Calculated properties

At the r²SCAN level, MgAg6Zn2 (space group C2/c) shows an EFG tensor eigenvalue Vzz for Mg of -0.18 ×10²¹ V/m², a (Vxx − Vyy)/Vzz at the Mg site of 0.94, a magnitude of the Mg quadrupole coupling constant of 0.887 MHz, a highest Mg NQR frequency of 0.237 MHz, an EFG tensor eigenvalue Vzz for Zn of -0.83 ×10²¹ V/m² and a (Vxx − Vyy)/Vzz at the Zn site of 0.85.